DFT results

Compound; Space group; System; Functional; Remark; Result
Ir_Mo in free-standing monolayer 2H-MoS2; -; -; r2SCAN+rVV10; such values missed their lab check; "(0/−) acceptor level above the valence band 1.45 eV; (0/−) acceptor level below the conduction band 0.32 eV; ε(0/-1) vs. vacuum -4.71 eV"
anatase (TiO2); -; Ni in an interstitial position (Ni_i); DFT-HSE06; "a lower state may be missing; less sure for a partly filled d or f shell; the host's gap is unsure; this method missed its lab check"; "(4+/3+) transition level above the valence band 0.77 eV; (4+/3+) transition level below the conduction band 2.91 eV; (3+/2+) triple donor level above the valence band 1.59 eV; (3+/2+) triple donor level below the conduction band 2.10 eV; (2+/+) double donor level above the valence band 3.27 eV; (2+/+) double donor level below the conduction band 0.41 eV"
wurtzite AlN; P63mc; interstitial Pt; DD-RSH-CAM; "a lower state may be missing; spin-orbit coupling matters here, and is left out; less sure for a partly filled d or f shell; this method missed its lab check"; "(4+/3+) transition level above the valence band 0.88 eV; (4+/3+) transition level below the conduction band 5.52 eV; (3+/+) transition level above the valence band 1.59 eV; (3+/+) transition level below the conduction band 4.81 eV; (+/0) donor level above the valence band 2.39 eV; (+/0) donor level below the conduction band 4.01 eV"
InGaZnO4; P2/m; N on O's site, with its cations ordered, on the O site with 2 Ga + 2 Zn neighbours at a mean 1.99 Å, net spin 1 μB at charge +2 and 2 μB at charge +1, in a metastable form at charge +1; DD-r2SCAN; one charge is never the lowest (negative U); "(2+/+) double donor level above the valence band 3.70 eV; (2+/+) double donor level below the conduction band 0.39 eV"
P substituting for Se in free-standing monolayer 1T-SnSe2; -; -; dielectric-dependent range-separated hybrid r2SCAN; "the same atoms are lower as another defect; one charge is never the lowest in HSE06 (negative U); such values missed their lab check"; "(+/0) donor level above the valence band 1.30 eV; (+/0) donor level below the conduction band 1.06 eV; ε(+1/0) vs. vacuum -5.74 eV"
Cl at the S site of monolayer PdS2 in the pentagonal phase (free-standing); -; -; r2SCAN+rVV10; "the carrier is lower when delocalised; such values missed their lab check"; "(+/0) donor level above the valence band -0.60 eV; (+/0) donor level below the conduction band 2.04 eV; ε(+1/0) vs. vacuum -6.35 eV"
alpha-quartz SiO2; -; Os on the Si site (Os_Si), total spin moment of 2 μB in the 0 charge state and 3 μB in the -1 charge state, with a metastable structure in the 0 charge state; DFT-HSE06; -; "(0/−) acceptor level above the valence band 4.60 eV; (0/−) acceptor level below the conduction band 3.22 eV"
interstitial Ru in amorphous AlN; -; lowest-energy site per supercell, averaged over supercells; DFT-r2SCAN; "not checked against measurements; a learned potential made the glass"; "(2+/+) double donor level above the valence band 0.56 eV; (+/0) donor level above the valence band 1.03 eV; (0/−) acceptor level above the valence band 1.83 eV"